Computed values

Task: estimate the DFT-r2SCAN result for Zr<sub>2</sub>WN<sub>4</sub> [P6<sub>3</sub>/mmc, No. 194] (remark: the magnetic order is undecided).
Answer: largest local moment 0.44 μ_B, magnetisation μ<sub>0M</sub> 0.00 T, magnitude of the spin polarisation P at the Fermi energy 0.00 % and E(lowest non-FM order) − E(FM) -1 meV per magnetic atom

Q: What does r2SCAN+rVV10 give for Mo<sub>2</sub>Sb<sub>3</sub>P<sub>2</sub> [P-1, No. 2]?
A: The magnetization M is 0.00 μB per atom.

Task: estimate the the RPA on a reaction (on r2SCAN's orbitals) result for NiPdSi [Pnma, No. 62] (reaction: release_Ni).
Answer: energy to give off solid Ni by the RPA 0.69 eV per Ni atom

Task: estimate the r2SCAN+rVV10 result for RuIrSe<sub>4</sub> [Pnma, No. 62].
Answer: mean atomic volume 19.1 Å³/atom